Computed values

With r²SCAN, we obtain for orthorhombic LiNpTiS₄ in No. 74 a local magnetic moment on Np of 3.34 Bohr magnetons and a local magnetic moment on Ti of 0.36 Bohr magnetons.
Calculations on hexagonal Ba₃LuPd₂O₉ in No. 194 with r²SCAN yield a local magnetic moment on Pd of 0.15 Bohr magnetons.
Calculations on orthorhombic Ag₂CuHF₆ in No. 31 with r2SCAN+U yield a local magnetic moment on Ag of -0.31 Bohr magnetons and a local magnetic moment on Cu of 0.75 Bohr magnetons.
With r²SCAN, we obtain for Ba3LuIr2O9 in P63/mmc a local magnetic moment on Ir of 0.18 Bohr magnetons.